PBEsol (partly with r²SCAN force constants) + T-matrix and Boltzmann transport gives the magnesium interstitial in 4H-carborundum (4H polytype, charge +2, no free-carrier scattering, 1e20 defects/cm³, averaged over directions) (remark: the same calculation in r2SCAN missed its lab check on dopants that give free carriers; the defect's scattering is probably a little low; from a small supercell, whose images affect the defect strongly) a lattice thermal conductivity at 200 K of 492 W/(m K), a lattice thermal conductivity at 400 K of 181 W/(m K) and a lattice thermal conductivity at 600 K of 115 W/(m K).